Computed values

V_O + 2H defect complex in low-density amorphous InGaZnO4 (5.53 g cm⁻³) by DFT-r2SCAN (remark: a learned potential made the glass; not checked against measurements) => σ of the lowest single-hop E_m over sites (H transfer from metal to metal, charge 0) 0.43 eV, standard deviation among sites of the lowest energy barrier for two metal-bonded hydrogen atoms to combine into H2 in a single hop (charge 0) 0.36 eV, standard deviation across sites of the minimum single-step activation energy for 2 M–H → M–H + OH (M = metal, q = 0) 0.67 eV
amorphous gallium zinc oxide (Ga:Zn = 1:5 in atomic ratio) with interstitial hydrogen by HSE06 (relaxed in HSE06) (remark: a learned potential made the glass; not checked against measurements; a larger cell would probably lower r2SCAN's barrier at most sites) => standard deviation over sites of the lowest single-hop barrier, charge -1, from H on metal to a hydroxyl 0.25 eV